rev-vdW-DF2//r2SCAN+rVV10 gives tetrakis(tert-butoxo)hafnium adsorbed on a full inhibitor layer of butylphosphonic acid (bound by BuPO3H2 + OH* → PC4H10O3* + H2O; 3.4 per nm²) on OH-terminated amorphous SiO2 (4.1 OH nm⁻²) (A = 1.45 nm² per cell) (remark: not checked against measurements; crowded by its periodic images; one patch of a glass that a learned potential made; the slab has a lower form) a molecular adsorption energy, E(surface + molecule) − E(surface) − E(molecule) of -1.03 eV.
rev-vdW-DF2//r2SCAN+rVV10 gives MoF6 adsorbed on (110) face of tungsten with a half monolayer of atomic oxygen adsorbed in threefold hollow positions (2×1 periodicity) (A = 1.13 nm² per cell) (remark: not checked against measurements; includes a rearrangement of the surface) a molecular adsorption energy, E(surface + molecule) − E(surface) − E(molecule) of -1.22 eV.
rev-vdW-DF2//r2SCAN+rVV10 gives tetrakis(dimethylamido)hafnium adsorbed on a full inhibitor layer of butanal (bound by butanal → C4H7O* + ½ H2; 3.8 per nm²), less one molecule per cell, on clean Ru(0001) (A = 1.57 nm² per cell) (remark: not checked against measurements) a molecular adsorption energy, E(surface + molecule) − E(surface) − E(molecule) of -0.55 eV.
optB88-vdW//r2SCAN+rVV10 gives (cyclopentadienyl)tris(dimethylamido)hafnium adsorbed on a full inhibitor layer of benzenethiol (bound by PhSH + NH2* → C6H5S* + NH3; 3.4 per nm²) on amorphous Si3N4 with surface densities of 4.3 NH2 and 4.3 NH per nm² (A = 1.16 nm² per cell) (remark: not checked against measurements; one patch of a glass that a learned potential made; the slab has a lower form) a molecular adsorption energy, E(surface + molecule) − E(surface) − E(molecule) of -1.00 eV.